Computed values

[the study of a defect in HSE06 (on r2SCAN's structures)] K4SnO4 (space group P-1), F on O's site: HSE06 acceptor ionisation energy of the defect, measured from the top of the valence band = 3.26 eV, distance of the deepest charge transition level from the closer band edge, calculated with HSE06 = 0.75 eV, depth of the donor level below the conduction band minimum calculated with HSE06 = 0.75 eV
[the study of a defect in HSE06 (on r2SCAN+rVV10's structures)] NaLi2TaSe4 (space group P-42m), interstitial H: HSE06 acceptor ionisation energy of the defect, measured from the top of the valence band = 2.08 eV, distance of the deepest charge transition level from the closer band edge, calculated with HSE06 = 1.34 eV, interstitial H donor level below the CBM (HSE06) = 1.34 eV